{"formula": "underdense amorphous InGaZnO4 of density 4.75 g/cm³", "case": "O atom (neighbours In at 2.16 Å (which has 5 O), Zn at 2.18 Å (4 O), In at 2.24 Å (5 O), In at 2.26 Å (6 O)), defect-free, quenched sample 1, rearranged to a lower form, 1 eV broadening, energy scale calibrated to ZnO's measured peak", "xc": "r2SCAN with a full core hole", "remark": "such values missed their lab check; a learned potential made the glass", "onset of the O K-edge absorption (where the cross-section reaches 0.25 Mb) [eV]": 531.04, "centroid of the O K-edge absorption (over 528 to 548 eV) [eV]": 538.02, "peak energy of the O K-edge absorption (1st of 3 peaks) [eV]": 532.4, "peak energy of the O K-edge absorption (2nd of 3 peaks) [eV]": 537.8, "peak energy of the O K-edge absorption (3rd of 3 peaks) [eV]": 544.3}